DFT results

MS2 gives SbSeBr (Pnma, no. 62) a theoretical smallest direct gap of 1.684 eV.